Simulation summary

h-BN (P6₃/mmc), Mg-on-B substitution, at the measured lattice, charge 0, spin 1/2, about C1 symmetry, nucleus: B with 3 N at 1.43 to 1.45 Å, 1.43 Å from the atom with the most spin | HSE (remark: in a test radical the isotropic part was over 25% off the all-electron value) | boron-11 hyperfine tensor eigenvalue closest to zero -1.37 MHz | intermediate-magnitude principal value of A(¹¹B) -15.1 MHz | principal ¹¹B hyperfine coupling constant with the largest absolute value -18.2 MHz | core-polarization correction to the ¹¹B Fermi-contact hyperfine coupling 0.17 MHz